Simulation summary

uncharged aqueous species [Si(C$_{2}$H$_{3}$O$_{2}$)(OH)$_{3}$], tetrahedral, singlet, ligand bound by 1 carboxyl O; ligand, in any protonation state: acetate by B3LYP-D4/C-PCM with 12 explicit outer waters → Si–O(ligand carboxyl) bond distance (mean) 1.683 Å, average Si–OH bond length 1.624 Å, number of hydrogen bonds accepted from the solute by outer-shell water molecules 3, number of solute–outer water hydrogen bonds with the solute as acceptor 4
aqueous [Si(C3H2O4)2(OH)(H2O)]⁻, octahedral, singlet, ligand bound by 4 carboxyl O; ligand, in any protonation state: malonate by B3LYP-D4/C-PCM with 12 explicit outer waters → Si–O(ligand carboxyl) bond distance (mean) 1.789 Å, average Si–OH bond length 1.696 Å, average Si–OH₂ bond length 1.835 Å, number of hydrogen bonds accepted from the solute by outer-shell water molecules 3, number of solute–outer water hydrogen bonds with the solute as acceptor 8
uncharged aqueous species [Si(C$_{2}$HO$_{4}$)(OH)$_{3}$(H$_{2}$O)], trigonal bipyramidal, singlet, ligand bound by 1 carboxyl O, protonated at carboxyl O; ligand, in any protonation state: oxalate by B3LYP-D4/C-PCM with 12 explicit outer waters → Si–O(ligand carboxyl) bond distance (mean) 1.845 Å, average Si–OH bond length 1.654 Å, average Si–OH₂ bond length 1.865 Å, number of hydrogen bonds accepted from the solute by outer-shell water molecules 5, number of solute–outer water hydrogen bonds with the solute as acceptor 5
Si(C$_{2}$O$_{4}$)$_{2}$(OH)$_{2}$²⁻ (aq), octahedral, singlet, ligand bound by 4 carboxyl O; ligand, in any protonation state: oxalate by B3LYP-D4/C-PCM with 12 explicit outer waters → Si–O(ligand carboxyl) bond distance (mean) 1.839 Å, average Si–OH bond length 1.708 Å, number of hydrogen bonds accepted from the solute by outer-shell water molecules 2, number of solute–outer water hydrogen bonds with the solute as acceptor 9